DFT results

tetragonal MgNi2B2 (No. 139)
functional: HSE12s
second-order elastic constant C33: 299.1 GPa
second-order elastic constant C44: 93.83 GPa
VRH Poisson's ratio: 0.315
aggregate compressional wave velocity V_P: 7.366 km/s
v_t (polycrystal): 3.826 km/s
Debye temperature from elastic wave velocities: 598.2 K

monoclinic Hf3V4N7 (No. 12)
functional: DFT (LDA)
remark: doubtful: it includes the strain energy of another functional's geometry
ΔE_f: -1.9 eV/atom